Computed values

DFT (r2SCAN) gives Hf1 O8 Si1 Sn2 [C2/m] a mean distance from the Sn site to its 6 nearest neighbours of 2.058 Å. r²SCAN+rVV10 gives Pt1 S4 Sn1 [C2/m] a mean distance from the Sn site to its 6 nearest neighbours of 2.556 Å.